First-principles data

aqueous oxidation of the Ge-H bond of Ge(SiH3)3-H (a SiGe cluster model) by H2O2 with NH3, 3 further explicit waters, etchant at 1 mol/L, its parts already together, one-step oxidation; ωB97M-V/SMD//B3LYP-D4 (remark: this method missed its lab check; probably too high, as this functional overestimates saddles with a long O-O bond); electronic energy of the transition state relative to the separated reactants (Ge-O forms, H-O forms, Ge-H breaks, O-O breaks and H transfer) 103.1 kJ/mol